Compound  Space group  Case  Functional  Remark  Result
TaWC  P3m1  (11-20) surface, 7.7 Å film  GGA-PBEsol  -  DOS within ~0.2 eV of E_F 0.720 states/eV per atom
2H-metallic silver (0001)  -  11.8 Å film  GGA-PBEsol  -  DOS within ~0.2 eV of E_F 0.291 states/eV per atom
FeB-type titanium monosilicide (100)  #62  6.5 Å film  GGA-PBE  doubtful  DOS within ~0.2 eV of E_F 0.592 states/eV per atom
Ti2Mo2CN3 (100)  #44  4.3 Å film  LDA  -  DOS within ~0.2 eV of E_F 0.655 states/eV per atom
NbSiAs (100)  #129  8.8 Å film  PBE+SOC  -  DOS within ~0.2 eV of E_F 0.507 states/eV per atom
AuCuSn2 intermetallic  -  (10-10) thin film, about 7 Å thick, with Ga for the outermost Sn  revPBE  -  DOS within ~0.2 eV of E_F 0.387 states/eV per atom
LiAg2Ge  -  (110) film, about 9 Å thick, with In for the outermost Ag  LDA  -  DOS within ~0.2 eV of E_F 0.277 states/eV per atom
V2CN (110)  #123  10.3 Å film  GGA-PBEsol  -  DOS within ~0.2 eV of E_F 0.704 states/eV per atom
CaCdPb intermetallic  #189  -  GGA-PBEsol  -  DOS within ~0.2 eV of E_F 0.210 states/eV per atom
scandium  -  (111) thin film, about 8 Å thick, with Zr for the outermost Sc  LDA  -  DOS within ~0.2 eV of E_F 2.162 states/eV per atom
CaMg2 intermetallic  -  (10-10) thin film, about 11 Å thick, with Ba for the outermost Ca  GGA-PBE  -  DOS within ~0.2 eV of E_F 0.902 states/eV per atom
Pt2Ni3 intermetallic  #12  (100)-oriented surface, 7.5 Å film  GGA-PBE  -  DOS within ~0.2 eV of E_F 1.644 states/eV per atom; spin polarization P close to the Fermi level -69.46 %; highest spin magnetic moment among all atomic sites 0.849 Bohr magnetons
AgCu2Sn intermetallic  #11  (010)-oriented surface, 9.0 Å film  LDA  -  DOS within ~0.2 eV of E_F 0.287 states/eV per atom
TiRh intermetallic  #166  -  AM05  -  DOS within ~0.2 eV of E_F 1.002 states/eV per atom; Fermi velocity averaged over the Fermi surface 4.195 10⁵ m/s
MnCoNi2 intermetallic  #216  (110)-oriented surface, 5.9 Å film  GGA-PBEsol  doubtful  DOS within ~0.2 eV of E_F 1.179 states/eV per atom
rock-salt TiC  Fm-3m  (001) surface, 4.3 Å film  r²SCAN  -  DOS within ~0.2 eV of E_F 0.147 states/eV per atom